Simulation summary

ordered Hf0.5Zr0.5O2 (Pc, monoclinic), C–H complex (C_{O}–H_{i}), on the O sublattice with 1 Hf and 2 Zr neighbours, average bond length 2.11 Å, total magnetization 0 μB for q = +3 and 1 μB for q = +2, in a metastable structure at q = +2 by r2SCAN (remark: it has rearranged away from the named sites; one charge is never the lowest (negative U); the host also self-traps holes; such barriers missed their lab check, and real ones can be far lower) => classical barrier to hole trapping by the defect in charge state +2, from configuration-coordinate curves 0.01 eV
S diffusion away from the bulk at the Al-terminated Al3Ta(110) surface, 1.4 S/nm², subsurface (2.15–5 Å) → surface, most stable sites by BEEF-vdW on rescaled rev-vdW-DF2 geometries (remark: not checked against measurements; metastable, as a structure with a displaced host atom lies over 1 eV lower; the saddle leads to a state with a displaced host atom; not the effective barrier, as the route passes a lower minimum that would trap the atom) => saddle-point energy relative to the initial site, ZPE not included 0.67 eV
NH-terminated TiN(111) (1 ML of NH on the sites of the next N layer), F atom (in F4S, which has no bond to the surface; bonded to S; accepting an H bond from N; one of 2 alike) of reacted SF6 (split into F4S (with no bond to the surface) and 2 × F (on Ti)), coverage = 1.08/nm2 by r²SCAN ΔSCF on r²SCAN+rVV10 geometries (remark: not checked against measurements; an idealized termination; other products may be lower) => F 1s BE shift, initial-state part (adsorbate-free surface WF added, reference: F bonded to S in gas-phase SF6) -3.90 eV
reaction Ni(CH2CHCH2)Cp(g) + 88/5 O3(g) → Ni(s) + 8 CO2(g) + 17/5 H2(g) + 88/5 O2(g) + 8/5 H2O(g) by ωB97M(2) with measured sublimation enthalpies (remark: the same calculation in ωB97M-V missed its lab check) => ΔH_298K for the reaction -69.76 eV
diamond cubic Si, B–Pt complex (B_{Si}–Pt_{Si}), most stable geometry for each charge state by DD-r²SCAN => relaxation volume (charge state +1, electron reservoir at the VBM) -19.0 Å³, relaxation volume (charge state +1, electron reservoir at the CBM) -21.7 Å³, strain derivative of the defect formation energy, dE_f/dε, for biaxial tension in the (001) plane, q = +1, E_F at the VBM 148 meV/%, lowest slope of formation energy vs. tensile strain among defect orientations, uniaxial stress along [110], charge +1, Fermi level at the valence band maximum 68 meV/%, maximum strain derivative of the defect formation energy over orientations, uniaxial tension along [110], charge state +1, Fermi level at the VBM 71 meV/%
bare tetragonal W2N(001), of the β-Mo2N type, ordered monolayer of the amine C12H27N (R-NH2 → RNH2*, R = dodecyl), 5.46 molecules per nm², 1 per cell by rev-vdW-DF2 (remark: this kind of calculation missed its lab check) => monolayer thickness (top atom of the uncoated surface to top atom of the molecules, excluding H) 16.1 angstrom
α-AlF3 (01-12) surface with one additional AlF3 unit on it, ligand transfer F* + Al(NMe2)3 → NMe2* + AlF(NMe2)2, which hands NMe2 to the added Al atom (originally bonded to 5 F), A = 1.92 nm² per surface cell by ωB97M-V//r²SCAN+rVV10 (remark: not checked against measurements) => adsorption energy of the reactant in the initial state, negative when bound -2.94 eV, reaction energy with the surface in its lowest-energy configuration found, separated reactants to separated products -0.85 eV
gaseous SiH3(vinyl), name: vinylsilane by binary-encounter-Bethe (BEB) theory on G0W0 levels//ωB97X-D3(BJ) (remark: not checked against measurements) => k_ion (Maxwellian electrons, k_BT = 2 eV) 2e-16 m³/s, k_ion (Maxwellian electrons, k_BT = 3 eV) 1.8e-15 m³/s, k_ion (Maxwellian electrons, k_BT = 5 eV) 1.3e-14 m³/s, k_ion (Maxwellian electrons, k_BT = 10 eV) 7e-14 m³/s
ZB GaAs, Ga–Si complex (Ga_{As}–Si_{As}), charge +1, spin 1, about Cs symmetry, nucleus: As with 4 Ga at 2.43 to 2.47 Å, 4.03 Å from the atom with the most spin, mean of 2 alike by r²SCAN on HSE06 geometries (remark: the ground state is unsure) => ⁷⁵As NQCC 17.7 MHz, integrated spin magnetization in the atom's Voronoi volume 0.052 electrons
rhombohedral Bi2Te3, substitutional K on the Bi site by HSE06 (remark: spin-orbit coupling matters here, and is left out; this method missed its lab check) => trap level E_t − E_v (0/-2) 0.11 eV, trap depth E_c − E_t (0/-2) 0.75 eV
clean AlAs(001)-c(4×4)β surface, reaction InCH3(g) → InCH3* (adsorption of a growth species), lateral cell size 1.28 nm² by rev-vdW-DF2//r²SCAN+rVV10 (remark: not checked against measurements; a bond of the slab itself opens) => ΔE_ads, negative for binding -1.58 eV
gas-phase dissociative ionization e⁻ + PH(NEt2)2 → P(NEt2)2 + H⁺ + 2 e⁻ by PBE0-D3(BJ)//ωB97X-D3(BJ) (remark: not checked against measurements) => E_th (thermochemical, 0 K) 16.69 eV
ordered Mg0.5Zn0.5O (Pmc2_1, orthorhombic), substitutional Ce on the Mg site, atomically ordered alloy, each species in equilibrium with its pure elemental phase by rev-vdW-DF2 with HSE06 band edges (remark: an unsure finite-size correction; not checked against measurements) => energy of defect formation with the Fermi level at the gap centre -1.47 eV, thermodynamically stable charge state at E_F = E_VBM + E_g/2 2 e
the reaction CH3C(O)2CHC(CH3)O* → acac* + O* on Ir(100), acac: acetylacetonate by optB88-vdW//rev-vdW-DF2 (remark: not checked against measurements) => reaction energy relative to isolated adsorbed species, without coadsorbate interactions -0.34 eV
amorphous In2O3, In atom (bonded to 5 O; 2.68 Å from the defect) at interstitial H (charge +1; as a hydroxyl; nearest metals In at 2.6 Å, In at 2.7 Å, In at 2.8 Å, In at 2.9 Å and In at 2.9 Å) by LAK on r²SCAN geometries (remark: such values missed their lab check, which had only other elements; a learned potential made the glass) => ¹¹⁵In C_Q -120 MHz
rocksalt MgO, B–F complex (B_{Mg}–F_{O}), charge +2, Cs symmetry, local vibrational mode: the highest of 4 by r2SCAN => KE(defect B)/KE(mode) 0.74, mode kinetic energy fraction on O at 1.40 Å from the defect's B 0.15, mode kinetic energy fraction on O at 1.41 Å from the defect B atom (higher value of 2 such neighbors) 0.04, fraction of the mode's kinetic energy on an O atom 1.41 Å from the defect's B (smaller fraction of 2 such atoms) 0.04, vibration angle of the defect's B atom from a ⟨111⟩ direction 22 degrees